{"formula": "FeCr2S4", "sg": "C2/m, #12", "case": "(100) surface plane, top layer Cr, then 2 S", "xc": "r2SCAN meta-GGA", "electron work function [eV]": 5.93}
{"formula": "La2Au4Zn3Al", "sg": "P-4m2, #115", "case": "(001) surface plane, top layer Zn, then 2 Au", "xc": "r2SCAN meta-GGA", "electron work function [eV]": 4.20}